Computed values

r2SCAN gives a (211)-oriented surface of AlNi₂Si (Fm3̄m) (no spin) an E_vac − EF of 4.7 eV. r2SCAN gives a (0001)-oriented surface of IrLa₂ (P3̄m1) an E_vac − EF of 2.6 eV. r2SCAN predicts that a (331)-oriented surface of Al₂CuLi (Fm3̄m) has an E_vac − EF of 3.5 eV. r2SCAN predicts that a (310)-oriented surface of Al₁₆Mg₁₃ (I4̄3m) has an E_vac − EF of 3.9 eV. r2SCAN gives a (101)-oriented surface of Nb₅Ru₃O₁₆ (P4̄2₁m) an E_vac − EF of 5.5 eV. r2SCAN predicts that a (123̄2)-oriented surface of CoFe₃Zr₂ (R3̄m) has an E_vac − EF of 3.7 eV. r2SCAN gives a (113)-oriented surface of Co₅Ge (P4/mmm) an E_vac − EF of 4.9 eV. r2SCAN gives a (101)-oriented surface of V₂NbO₆ (P4₂/mnm) an E_vac − EF of 5.2 eV. r2SCAN gives a (201)-oriented surface of Cu₂Pd₅Ge (Pbam) an E_vac − EF of 4.9 eV. r2SCAN predicts that a (100)-oriented surface of VHf₂Si₂ (P4/mbm) has an E_vac − EF of 3.9 eV. r²SCAN+rVV10 predicts that a (0001)-oriented surface of Hf₄Sc₃N₈ (R3̄m) has an E_vac − EF of 5.7 eV. PBEsol predicts that a (131)-oriented surface of Mo₂N₃ (Cmcm) has an E_vac − EF of 5.0 eV. r2SCAN predicts that a (100)-oriented surface of NiZrGe (Pnma) (no spin) has an E_vac − EF of 3.7 eV. r2SCAN predicts that a (101̄1)-oriented surface of In₂Pt₃ (P6₃/mmc) has an E_vac − EF of 4.6 eV. r2SCAN predicts that a (211)-oriented surface of Mo₃As (Pm3̄n) has an E_vac − EF of 4.1 eV. r²SCAN+rVV10 gives the (10-13) surface of CeNi3 (P63/mmc) (no spin) an E_vac − EF of 3.6 eV. r2SCAN gives a (001)-oriented surface of TaScGe (I4/mmm) an E_vac − EF of 2.9 eV. r2SCAN predicts that a (011̄2)-oriented surface of AlIr₃Ti₂ (P3̄m1) has an E_vac − EF of 4.7 eV. r²SCAN+rVV10 predicts that a (132)-oriented surface of SnGe₄ (I4₁/a) has an E_vac − EF of 4.4 eV. r2SCAN predicts that a (110)-oriented surface of Al₂TaSc (P4/mmm) has an E_vac − EF of 3.8 eV. r²SCAN+rVV10 predicts that a (010)-oriented surface of In₅Te₆ (C2/m) has an E_vac − EF of 4.5 eV. r2SCAN gives a (110)-oriented surface of gamma′-GaNi₃ an E_vac − EF of 4.3 eV. r2SCAN predicts that a (130)-oriented surface of Rh₂Pd₂CsO₈ (P4₂/m) has an E_vac − EF of 5.8 eV. r²SCAN+rVV10 predicts that a (100)-oriented surface of CsB₂C₄N (Amm2) has an E_vac − EF of 2.0 eV. r2SCAN gives the (100) surface of V6Mo5Ru (Immm) an E_vac − EF of 4.6 eV. r2SCAN gives a (001)-oriented surface of LuCaSi₂ (P2₁/m) an E_vac − EF of 2.9 eV. PBEsol gives a (221)-oriented surface of TaHf₂Si₂ (P4/mbm) an E_vac − EF of 4.1 eV. r2SCAN predicts that a (001)-oriented surface of FeZrGe₂ (Pbam) has an E_vac − EF of 5.0 eV. r2SCAN gives the (201) surface of Sc3Rh5B2 (P4/mbm) an E_vac − EF of 3.7 eV. r2SCAN predicts that a (112̄0)-oriented surface of Al₂Co₂Ge (P3̄m1) (no spin) has an E_vac − EF of 4.8 eV. vdW-DF-cx gives a (0001)-oriented surface of Hf₂CBi₂ (R3̄m) an E_vac − EF of 4.1 eV. r2SCAN gives a (001)-oriented surface of Al₂Fe₂N (P4̄m2) an E_vac − EF of 3.6 eV.